Simulation summary

compound	system	functional	remark	highest-frequency Γ mode without LO–TO splitting [1/cm]
As1 Sb1 Se2 Te1	2D form	GGA-PBEsol	without LO-TO splitting	221